First-principles data

## Ti2Ir3Al2 (R-3m, No. 166)
r²SCAN results
density of electronic states at ε_F: 0.40 per eV per atom

## Y4IrAl12 (Im-3m)
r²SCAN results
density of electronic states at ε_F: 0.27 per eV per atom